amorphous InGaZnO4, O atom (bonded to 3 In and 1 Ga; 3.29 Å from the defect) at an O vacancy (charge 0; the missing O was bonded to 1 In, 1 Ga and 2 Zn; nearest metals Ga at 1.7 Å, Zn at 1.8 Å, Zn at 2.3 Å, In at 2.4 Å and Zn at 3.2 Å)
functional: HSE06 on r²SCAN geometries
remark: such values missed their lab check; a learned potential made the glass; the sign means little, as η is near 1
¹⁷O quadrupolar coupling constant C_Q: -2.61 MHz